First-principles data

r2SCAN ΔSCF on r2SCAN+rVV10 geometries gives a C atom (in a molecule with no bond to the surface; bonded to 3 C and Ir) of intact adsorbed (1,5-cyclooctadiene)(ethylcyclopentadienyl)iridium on (101)-oriented α-cristobalite SiO2 with a single-silanol surface concentration of 4.9 × 10¹⁴ cm⁻² (θ = 0.61 nm⁻²) (remark: not checked against measurements) a core-level C 1s binding-energy shift (relative to C bonded to 3 C and Ir in gaseous Ir(EtCp)(cod)) of 0.21 eV, an initial-state part of the C 1s shift (relative to C bonded to 3 C and Ir in gaseous Ir(EtCp)(cod)) of 0.73 eV and a final-state (screening) part of the C 1s shift (relative to C bonded to 3 C and Ir in gaseous Ir(EtCp)(cod)) of -0.52 eV.